Simulation summary

Ba2UCmO6 in Fm-3m by r²SCAN+U → electrons per atom (filled shells, Ba 5p) 5.9, band centre from the valence band top (filled shells, Ba 5p) -13.08 eV, electrons per atom (filled shells, U 6d) 1.7, band centre from the valence band top (filled shells, U 6d) -4.16 eV, electrons per atom (filled shells, U 5f) 2.6, band centre from the valence band top (filled shells, U 5f) -1.64 eV
intermetallic Hf2CrAl in P4/mmm by r²SCAN+SOC → magnetic anisotropy constant -3.23 MJ/m³, magnetic anisotropy energy -1.4 meV per magnetic atom, spin magnetisation 0.12 T
intermetallic NiRhIr in Imm2 by DFT (r2SCAN) → plasma frequency 5.87 eV, rms Fermi velocity 3.69 ×10⁵ m/s, resistivity times mean free path 5.71 ×10⁻¹⁶ Ω m², lowest plasma frequency 5.33 eV, highest plasma frequency 6.44 eV, resistivity times mean free path along best axis 5.08 ×10⁻¹⁶ Ω m²
intermetallic MgIn2Al in P4mm by DFT (r2SCAN) → nearest neighbours (Mg–Al) 2.97 Å, nearest neighbours (In–Al) 3.07 Å, nearest neighbours (Mg–In) 3.16 Å